First-principles data

Within HSE06, the point defect Ir_{Co} in TaCo2Al (space group Fm-3m) (1/16 substitution) is found to have an energy of substitution of -1.2 eV.

Within r²SCAN+D3(BJ)-ATM, the VOF(001) surface (space group P41212) (4.6 Å thick film) is found to have a magnetic moment per atom of 0.7 μB/atom.

Within LDA, a (11-20) film of RbScS2 (about 10 Å thick, with Cs for the outermost Rb) is found to have an ionization potential of 4.2 eV.

BaCaO2 (space group P4/mmm) was studied in SevenNet-0 (machine-learned potential), where its arithmetic mean of the Voigt and Reuss shear moduli equals 39.80 GPa, its E_VRH equals 102.8 GPa, its mixing energy relative to BaO and CaO in the Fm-3m structure equals 202.9 meV/atom, its Poisson's ratio (Voigt–Reuss–Hill average) equals 0.291, its isotropic aggregate V_P equals 5.382 km s⁻¹ and its shear sound speed (polycrystalline) equals 2.924 km s⁻¹.